Compound & Space group & System & Method & Remark & Result \\
\hline
orthorhombic Ca$_2$RhPdSn$_4$ & Amm2 & Ag at the Rh position, 1/4 substitution & HSEsol & - & D(E) averaged from about 0.4 eV below to about 0.4 eV above E$_F$ 0.297 states/eV per atom \\
rhombohedral CaCu$_4$P$_2$ & R$\bar{3}$m & Co at the Cu position (6-fold site), 1/16 substitution & PBEsol & - & D(E) averaged from about 0.4 eV below to about 0.4 eV above E$_F$ 0.312 states/eV per atom \\
hexagonal TiMo$_7$N$_8$ & P$\bar{6}$m2 & Sb at the Mo position (site 3 of 4), Sb doping level: 4.76% & HSE06 & - & D(E) averaged from about 0.4 eV below to about 0.4 eV above E$_F$ 0.299 states/eV per atom \\
tetragonal NbVAl$_6$ & P4/mmm & Ti at the vanadium position, 1/4 substitution & r²SCAN+SOC & - & D(E) averaged from about 0.4 eV below to about 0.4 eV above E$_F$ 0.235 states/eV per atom \\
hexagonal BaCaGa$_2$Si$_2$ & P6$_3$/mmc & - & r²SCAN-L & - & D(E) averaged from about 0.4 eV below to about 0.4 eV above E$_F$ 0.385 states/eV per atom \\
monoclinic Ge$_2$SbTe$_2$Se & Pm & - & r²SCAN & - & D(E) averaged from about 0.4 eV below to about 0.4 eV above E$_F$ 0.221 states/eV per atom \\
Ti2Au2AlIn & Amm2 & - & HSE06 & doubtful: the average over energy may be far from the value at the Fermi level itself, and can even change the other way & D(E) averaged from about 0.4 eV below to about 0.4 eV above E$_F$ 0.520 states/eV per atom \\
SrMgIn3 & I-4m2 & Ag substituting for In (5-fold site), 1 in 15 & HSE06 & - & D(E) averaged from about 0.4 eV below to about 0.4 eV above E$_F$ 0.264 states/eV per atom \\
monoclinic TaMo$_2$RuGe$_8$ & Pm & - & HSE06 & - & D(E) averaged from about 0.4 eV below to about 0.4 eV above E$_F$ 0.187 states/eV per atom \\
trigonal barium silicide & - & - & r²SCAN & - & D(E) averaged from about 0.4 eV below to about 0.4 eV above E$_F$ 0.293 states/eV per atom \\
tetragonal Nb$_3$B$_2$ & P4/mbm & - & HISS & - & D(E) averaged from about 0.4 eV below to about 0.4 eV above E$_F$ 0.216 states/eV per atom \\
rhombohedral W$_7$Mo & R$\bar{3}$m & neutral vacancy on the Mo sublattice, 32-site supercell & r²SCAN+D3(BJ)+SOC & doubtful & D(E) averaged from about 0.4 eV below to about 0.4 eV above E$_F$ 0.401 states/eV per atom \\
triclinic VSb$_2$Se$_4$ & P$\bar{1}$ & Ti at the vanadium position (site 1 of 2), 1/4 substitution & vdW-DF-C09 & - & D(E) averaged from about 0.4 eV below to about 0.4 eV above E$_F$ 0.565 states/eV per atom; spin polarization near E$_F$ 63.96 %; total magnetization of the cell 10.78 μ_B; maximum local spin moment 2.603 μ_B \\
cubic MgFe$_3$C & Pm$\bar{3}$m & neutral vacancy on the Mg sublattice, 35-site supercell & MS1 & doubtful: the run may have ended in a false, metastable or unconverged electronic or spin state & D(E) averaged from about 0.4 eV below to about 0.4 eV above E$_F$ 0.403 states/eV per atom; spin polarization near E$_F$ 14.90 %; total magnetization of the cell 17.98 μ_B; maximum local spin moment 0.996 μ_B \\
orthorhombic TiCoAl$_4$ & Amm2 & neutral vacancy on the Al sublattice (site 2 of 4), 36-site supercell & HSE06 & - & D(E) averaged from about 0.4 eV below to about 0.4 eV above E$_F$ 0.400 states/eV per atom \\
La2RhCo3As4 & C222 & Bi substituting for As (site 1 of 3), 1 in 12 & AM05 & - & D(E) averaged from about 0.4 eV below to about 0.4 eV above E$_F$ 0.693 states/eV per atom; spin polarization near E$_F$ -0.78 %; total magnetization of the cell 3.293 μ_B; maximum local spin moment 0.963 μ_B \\
trigonal ZrTa$_4$Nb$_3$N$_8$ & P3m1 & S at the N position (site 6 of 8), S doping level: 3.12% & PBEsol & - & D(E) averaged from about 0.4 eV below to about 0.4 eV above E$_F$ 0.239 states/eV per atom \\
B1 zirconium(III) nitride & - & In at the Zr position, 1/16 substitution & HSE06 & - & D(E) averaged from about 0.4 eV below to about 0.4 eV above E$_F$ 0.251 states/eV per atom \\
trigonal Co$_5$NiCu$_4$ & P3m1 & Ir at the Co position (site 1 of 5), Ir doping level: 6.67% & PBEsol & - & D(E) averaged from about 0.4 eV below to about 0.4 eV above E$_F$ 0.931 states/eV per atom; spin polarization near E$_F$ -53.69 %; total magnetization of the cell 22.69 μ_B; maximum local spin moment 1.613 μ_B \\
Ti2MoAu & P4/mmm & - & HISS & - & D(E) averaged from about 0.4 eV below to about 0.4 eV above E$_F$ 0.537 states/eV per atom \\
hexagonal Hf$_5$Ge$_3$ & P6$_3$/mcm & Al at the Ge position, 1/12 substitution & HSE06 & - & D(E) averaged from about 0.4 eV below to about 0.4 eV above E$_F$ 0.364 states/eV per atom \\
trigonal AuCuSn$_2$ & P$\bar{3}$m1 & neutral vacancy on the Sn sublattice (next to 6 Au), 36-site supercell & r²SCAN & - & D(E) averaged from about 0.4 eV below to about 0.4 eV above E$_F$ 0.348 states/eV per atom \\
rhombohedral Ta$_5$NbN$_3$ & R3 & Sb at the Ta position (site 3 of 3), 1/20 substitution & SCAN+rVV10 & - & D(E) averaged from about 0.4 eV below to about 0.4 eV above E$_F$ 0.444 states/eV per atom \\
trigonal W$_2$TiSi$_2$C$_5$ & P3m1 & neutral vacancy on the Si sublattice (site 2 of 2), 40-site supercell & HSE06 & doubtful: the average over energy may be far from the value at the Fermi level itself, and can even change the other way & D(E) averaged from about 0.4 eV below to about 0.4 eV above E$_F$ 0.219 states/eV per atom \\
tetragonal Rb$_2$KPdF$_6$ & I4/m & neutral vacancy on the F sublattice (2-fold site), 30-site supercell & HSE06 & - & D(E) averaged from about 0.4 eV below to about 0.4 eV above E$_F$ 0.193 states/eV per atom \\
AgCu5 & P4/mmm & neutral Cu vacancy (site 1 of 3), 54-atom cell & r²SCAN & - & D(E) averaged from about 0.4 eV below to about 0.4 eV above E$_F$ 0.286 states/eV per atom \\
cubic PtIn$_2$ & Fm$\bar{3}$m & Sn at the Pt position, 1/8 substitution & PBEsol & - & D(E) averaged from about 0.4 eV below to about 0.4 eV above E$_F$ 0.371 states/eV per atom \\
tetragonal Ti$_4$MnIr & P4/mmm & - & r²SCAN & - & D(E) averaged from about 0.4 eV below to about 0.4 eV above E$_F$ 1.020 states/eV per atom; spin polarization near E$_F$ -24.30 %; maximum local spin moment 1.625 μ_B \\
orthorhombic copper germanium selenide & Imm2 & Br at the Se position (next to 2 Cu and 2 Ge), 1/15 substitution & LDA & - & D(E) averaged from about 0.4 eV below to about 0.4 eV above E$_F$ 0.282 states/eV per atom \\
Sc6GeS5 & C2/m & - & optB86b-vdW & - & D(E) averaged from about 0.4 eV below to about 0.4 eV above E$_F$ 0.464 states/eV per atom \\
hexagonal Sc$_4$GeC$_2$Bi & P$\bar{6}$m2 & B at the C position, 1/8 substitution & r²SCAN & doubtful: the cells may differ in a second way, such as a distortion that only some of them made, so their differences needn't come from the stated change & D(E) averaged from about 0.4 eV below to about 0.4 eV above E$_F$ 0.289 states/eV per atom \\
MoIr2Co & Cmcm & - & PBEsol & - & D(E) averaged from about 0.4 eV below to about 0.4 eV above E$_F$ 0.830 states/eV per atom \\